{"formula": "W2Ti", "sg": "P-3m1, trigonal", "case": "(0001)-oriented surface, 13.7 Å thick layer", "xc": "EAM (force field)", "γ_surf [J m-2]": 2.79}
{"formula": "AlGaInP3", "sg": "P3m1, trigonal", "case": "(11-20)-oriented surface, 8.0 Å thick layer", "xc": "DFT-PBEsol", "remark": "doubtful: it includes the strain energy of another functional's geometry", "γ_surf [J m-2]": 0.82}
{"formula": "Cu5Pt", "sg": "Cmmm, orthorhombic", "case": "(010)-oriented surface, 16.1 Å thick layer", "xc": "MEAM (force field)", "γ_surf [J m-2]": 1.27}
{"formula": "Al3Rh", "sg": "Pm-3m, cubic", "case": "(111)-oriented surface, 13.3 Å thick layer", "xc": "MACE-MPA-0 (machine-learned potential)", "γ_surf [J m-2]": 0.85}
{"formula": "Si3CSn2", "sg": "Imm2, orthorhombic", "case": "(010)-oriented surface, 11.8 Å thick layer", "xc": "DFT-PBEsol", "γ_surf [J m-2]": 1.11}
{"formula": "GaInNAs", "sg": "P3m1, trigonal", "case": "(11-20)-oriented surface, 3.8 Å thick layer", "xc": "DFT (LDA)", "remark": "doubtful: it includes the strain energy of another functional's geometry", "γ_surf [J m-2]": 0.68}
{"formula": "CaCl2", "sg": "Fm-3m, cubic", "case": "(110)-oriented surface, 7.0 Å thick layer", "xc": "DFT-PBE", "remark": "doubtful: it includes the strain energy of another functional's geometry", "γ_surf [J m-2]": 0.25}
{"formula": "MoWC", "sg": "P21/c, monoclinic", "case": "(001)-oriented surface, 12.1 Å thick layer", "xc": "DFT-PBE", "remark": "doubtful: it includes the strain energy of another functional's geometry", "γ_surf [J m-2]": 3.11}
{"formula": "In2ScYN4", "sg": "R-3m, rhombohedral", "case": "(11-20)-oriented surface, 8.3 Å thick layer", "xc": "MACE-MPA-0 (machine-learned potential)", "γ_surf [J m-2]": 1.56}
{"formula": "TiSi", "sg": "Cmmm, orthorhombic", "case": "(010)-oriented surface, 8.4 Å thick layer", "xc": "DFT (LDA)", "remark": "doubtful: it includes the strain energy of another functional's geometry", "γ_surf [J m-2]": 1.48}
{"formula": "ThOSe", "sg": "P4/nmm", "case": "(100) surface, 6.0 Å film", "xc": "DFT-PBEsol", "γ_surf [J m-2]": 1.22}
{"formula": "Au3Pd", "sg": "C2/m, monoclinic", "case": "(100)-oriented surface, 4.7 Å thick layer", "xc": "DFT-PBE", "γ_surf [J m-2]": 0.92}
{"formula": "3R-InCuO2", "case": "(10-10)-oriented surface, 5.8 Å thick layer", "xc": "DFT-PBE", "γ_surf [J m-2]": 1.16}
{"formula": "rock salt CaSe", "case": "(001)-oriented surface, 11.8 Å thick layer", "xc": "DFT (r2SCAN)", "γ_surf [J m-2]": 0.45}
{"formula": "PtCs2Cl3I3", "sg": "R3m, rhombohedral", "case": "(11-20)-oriented surface, 12.1 Å thick layer", "xc": "DFT-PBE", "γ_surf [J m-2]": 0.06}
{"formula": "TiZrSi2", "sg": "Pmn21, orthorhombic", "case": "(100)-oriented surface, 7.4 Å thick layer", "xc": "WC", "remark": "doubtful: it includes the strain energy of another functional's geometry", "γ_surf [J m-2]": 2.05}
{"formula": "Al3Au3Ni2", "sg": "P4mm, tetragonal", "case": "(110)-oriented surface, 11.5 Å thick layer", "xc": "DFT-PBEsol", "γ_surf [J m-2]": 1.09}
{"formula": "hexagonal SnNi3", "case": "(0001)-oriented surface, 4.2 Å thick layer", "xc": "PET-OMat-S (machine-learned potential)", "γ_surf [J m-2]": 1.33}
{"formula": "CuPt-ordered AlGaAs2", "case": "(11-20)-oriented surface, 4.0 Å thick layer", "xc": "PET-OMat-S (machine-learned potential)", "γ_surf [J m-2]": 0.51}
{"formula": "Ni2SbAs", "sg": "P-6m2, hexagonal", "case": "(11-20)-oriented surface, 7.5 Å thick layer", "xc": "MACE-MPA-0 (machine-learned potential)", "γ_surf [J m-2]": 0.87}
{"formula": "WGe", "sg": "P213", "case": "(001) surface, 10.0 Å film", "xc": "DFT (r2SCAN)", "γ_surf [J m-2]": 1.82}
{"formula": "GaAgCs2F6", "sg": "Fm-3m, cubic", "case": "(110)-oriented surface, 9.5 Å thick layer", "xc": "PBE+D3", "remark": "doubtful: it includes the strain energy of another functional's geometry", "γ_surf [J m-2]": 0.45}
{"formula": "Cd2P3Cl", "sg": "C2/c, monoclinic", "case": "(001)-oriented surface, 3.8 Å thick layer", "xc": "DFT-PBEsol", "remark": "doubtful: it includes the strain energy of another functional's geometry", "γ_surf [J m-2]": 0.53}
{"formula": "NiRuGe4", "sg": "R-3m, rhombohedral", "case": "(11-20)-oriented surface, 6.1 Å thick layer", "xc": "PET-OMat-S (machine-learned potential)", "γ_surf [J m-2]": 0.89}
{"formula": "Pd3Ir", "sg": "P-3m1, trigonal", "case": "(10-10)-oriented surface, 7.0 Å thick layer", "xc": "rVV10", "remark": "doubtful: it includes the strain energy of another functional's geometry", "γ_surf [J m-2]": 1.88}
{"formula": "Ni2PdPt", "sg": "Pmmm, orthorhombic", "case": "(110)-oriented surface, 8.7 Å thick layer", "xc": "DFT (LDA)", "remark": "doubtful: it includes the strain energy of another functional's geometry", "γ_surf [J m-2]": 2.14}
{"formula": "B1 NbC", "case": "(001)-oriented surface, 4.5 Å thick layer", "xc": "DFT-PBE", "γ_surf [J m-2]": 1.54, "measured": "NbC (Fm-3m): mean surface energy 2.35 J/m²"}
{"formula": "Al2AgCo", "sg": "P4/mmm, tetragonal", "case": "(110)-oriented surface, 8.0 Å thick layer", "xc": "PET-OMat-S (machine-learned potential)", "γ_surf [J m-2]": 1.33}
{"formula": "Al2In3P5", "sg": "R3m, rhombohedral", "case": "(11-20)-oriented surface, 4.1 Å thick layer", "xc": "AM05", "remark": "doubtful: it includes the strain energy of another functional's geometry", "γ_surf [J m-2]": 0.57}
{"formula": "Au", "sg": "Fm-3m", "case": "(311) surface, 12.5 Å film", "xc": "DFT-PBE", "γ_surf [J m-2]": 0.89, "measured": "Au (fcc, Fm-3m): mean surface energy 1.4 J/m² (solid surface tension)"}
{"formula": "Sn2MgO3", "sg": "P21/m, monoclinic", "case": "(010)-oriented surface, 6.0 Å thick layer", "xc": "LAK", "remark": "doubtful: it includes the strain energy of another functional's geometry", "γ_surf [J m-2]": 0.60}
{"formula": "Ga2BaAs2", "sg": "P21/c, monoclinic", "case": "(010)-oriented surface, 20.2 Å thick layer", "xc": "DFT-PBE", "γ_surf [J m-2]": 0.75}